MS1 gives La₂O₂Se (I4/mmm, #139) (under biaxial strain of -1% in the (001) plane) a strain energy of 2.590 meV per atom and an average in-plane normal stress (+ tensile, − compressive) of -1.873 GPa.

vdW-DF3-opt1 gives Sn4TiS4Se6 (P3m1) (+2.25% biaxial strain in the (0001) plane) a strain energy of 8.860 meV per atom and an average in-plane normal stress (+ tensile, − compressive) of 2.625 GPa.

EAM (force field) predicts that Pt₃Pd (I4/mmm, #139) (under biaxial strain of +3% in the (001) plane) has a strain energy of 15.93 meV per atom and an average in-plane normal stress (+ tensile, − compressive) of 5.077 GPa.

LDA gives NaCl-type SnSe (under uniaxial strain of +2.4% in the [110] direction, other dimensions fixed) a strain energy of 4.204 meV per atom and a σ (uniaxial, tension positive) of 2.353 GPa.

PBEsol gives chalcopyrite CuAlSe₂ (under biaxial strain of +1% in the (100) plane) a strain energy of 1.113 meV per atom and an average in-plane normal stress (+ tensile, − compressive) of 0.833 GPa.

BLYP predicts that K₃In₂Br₅ (I4/mmm, #139) (sheared by +1.12% between the [110] and [001] axes) has a strain energy of 0.082 meV per atom and a shear stress τ of 0.060 GPa.

r²SCAN+D3(BJ) predicts that InN (sheared by +1.5% between the [1-100] and [0001] axes) has a strain energy of 0.551 meV per atom and a shear stress τ of 0.759 GPa.

PET-OMAD-S+D3(BJ) (machine-learned potential) gives MgTe (R-3m) (-3% uniaxial strain along [11-20]) a strain energy of 2.808 meV per atom and a σ (uniaxial, tension positive) of -1.020 GPa.